First-principles data

rhombohedral LaRb₃Cl₆ [R3̄] was studied in r2SCAN+rVV10, where its mean Bader charge (Rb) equals 0.88 e, its mean Bader charge (La) equals 2.11 e and its mean Bader charge (Cl) equals -0.79 e.